Task: estimate the OFR2 result for indium at the tin position (In_Sn) in Sn2Ag3Au7 in P2/m (1 out of 4).
Answer: average DOS within approximately ±0.4 eV of the Fermi level 0.347 states/eV per atom

Q: What does BEEF-vdW give for Ni substituting for Co (next to 5 Hf and 2 Zr) in Hf3ZrCo2 in Pmc21 (1 in 8)?
A: The average DOS within approximately ±0.4 eV of the Fermi level is 0.793 states/eV per atom.

Q: What does r²SCAN+rVV10 give for a neutral vacant germanium site (Va_Ge) in Rh4FeMg2Ge in P4/mmm (cell size N_atoms = 32)?
A: The average DOS within approximately ±0.4 eV of the Fermi level is 0.391 states/eV per atom, the near-E_F spin polarization is 1.63 %, the net magnetic moment of the simulation cell (spin only) is 18.18 μ_B and the largest local magnetic moment (spin contribution) is 3.520 μ_B.

Q: What does DFT (LDA) give for TaZrSeTe3 in P3m1?
A: The average DOS within approximately ±0.4 eV of the Fermi level is 0.455 states/eV per atom.